## ScSi (Cmcm), (131) surface, outer planes as cut: Sc/Sc/Si2/Sc at depths of 0.0/1.4/1.7/2.1 Å, axes: 4.0 × 9.9 × 3.7 Å
RPBE//rev-vdW-DF2 results
remark: not checked against measurements
surface energy (at mid-range chemical potentials): 1.78 J/m²

## a free-standing (-111) film of 3 cation layers cut from monoclinic (P21/c) Hf0.5Zr0.5O2, Hf and Zr in alternate planes, in-plane lattice relaxed, with areas as cut, bare
one-shot HSE06 on r²SCAN+rVV10 orbitals and geometries results
remark: not checked against measurements
surface energy (mean of both faces): 1.03 J/m²
energy relative to the bulk monoclinic (P21/c) phase: 473.0 meV per cation

## unsupported 8-cation-layer HfO2 (110) slab cleaved from the monoclinic P21/c phase, with 1 NH3 taken up on each face per 38 Å² cell
PBEsol on r²SCAN+rVV10 geometries results
remark: not checked against measurements
surface energy (mean of both faces, relative to the crystal and free NH3 at 0 K): 0.88 J/m²
energy relative to the bulk monoclinic (P21/c) phase and free NH3 at 0 K: 261.1 meV per cation
energy change from the bare film (per NH3 taken up, negative if favorable): -1.528 eV

## RuAl (Pm-3m), (100) surface, outer planes as cut: Al/Ru/Al/Ru at depths of 0.0/1.5/3.0/4.5 Å
optB88-vdW//rev-vdW-DF2 results
remark: not checked against measurements
surface energy (at mid-range chemical potentials): 1.65 J/m²

## a free-standing (011) film of 8 cation layers cut from monoclinic (P21/c) ZrO2, with 1 × (O replaced by 2 F) on each face per 38 Å² cell
one-shot HSE06 on r²SCAN+rVV10 orbitals and geometries results
remark: not checked against measurements
surface energy (mean of both faces, relative to the crystal and free HF and H2O at 0 K): 0.15 J/m²
energy relative to the bulk monoclinic (P21/c) phase and free HF and H2O at 0 K: 43.1 meV per cation
energy change from the bare film (per O replaced by 2 F, taking up HF and giving off H2O, negative if favorable): -3.173 eV
change in ionisation energy from the bare film (from the bulk band edge, mean of both faces): 1.92 eV

## a free-standing (10-10) film of 12 cation layers cut from α (corundum, R-3c) Al2O3, indexed on a 4.8 × 4.8 × 13.0 Å cell, with 2 NH3 taken up on each face per 62 Å² cell
LDA on r²SCAN+rVV10 geometries results
remark: not checked against measurements
surface energy (mean of both faces, relative to the crystal and free NH3 at 0 K): 1.39 J/m²
energy relative to the bulk α (corundum, R-3c) phase and free NH3 at 0 K: 222.3 meV per cation
energy change from the bare film (per NH3 taken up, negative if favorable): -2.324 eV

## a free-standing (11-20) film of 10 cation layers cut from wurtzite (P63mc) ZnO, with 4 H2O taken up on each face per 29 Å² cell
LDA on r²SCAN+rVV10 geometries results
remark: the same calculation in r2SCAN+rVV10 missed its lab check
surface energy (mean of both faces, relative to the crystal and free H2O at 0 K): -1.58 J/m²
energy change from the bare film (per H2O taken up, negative if favorable): -1.270 eV

## CoSi2 (221) surface, fluorite structure, unreconstructed, terrace ending in a whole Si-Co-Si layer, vicinal to (111), third lowest-energy edge termination in PBEsol at midway chemical potentials, whose least coordinated atom is Co with 4 neighbours, with 1 fewer Si atom per period than the crystal and its terraces would have
r²SCAN+rVV10 on rescaled PBEsol geometries results
remark: not checked against measurements; run without spin, though a magnetic state lies lower
surface energy (chemical potentials midway between the pure elements' limits): 2.48 J/m²

## isolated TiO2(101) slab of 4 cation layers cleaved from bulk anatase (I41/amd), in-plane lattice relaxed, with areas as cut, bare
one-shot HSE06 on r²SCAN+rVV10 orbitals and geometries results
remark: not checked against measurements
surface energy (mean of both faces): 0.55 J/m²

## 6-cation-layer free-standing (10-10) slab of hexagonal wurtzite AlN (P63mc), 2×1 cell, with 1 H2O taken up on each face per 31 Å² cell
PBEsol on r²SCAN+rVV10 geometries results
remark: the same calculation in r2SCAN+rVV10 missed its lab check
surface energy (mean of both faces, relative to the crystal and free H2O at 0 K): 0.45 J/m²
energy change from the bare film (per H2O taken up, negative if favorable): -3.664 eV

## NiAl (Pm-3m), (210) surface, unreconstructed, vicinal to (110), lowest-energy edge termination in PBEsol at midway chemical potentials, whose least coordinated atom is Al with 8 neighbours, with 0.5 more Al atoms per period than the crystal and its terraces would have
RPBE on rescaled PBEsol geometries results
remark: not checked against measurements
surface energy (chemical potentials midway between the pure elements' limits): 1.65 J/m²

## Ru (P63/mmc), (40-41) surface, unreconstructed, terrace ending in a close pair of planes, vicinal to (10-10), lowest-energy edge termination in PBEsol, whose least coordinated atom is Ru with 8 neighbours
DFT-PBEsol results
remark: not checked against measurements
surface energy: 3.46 J/m²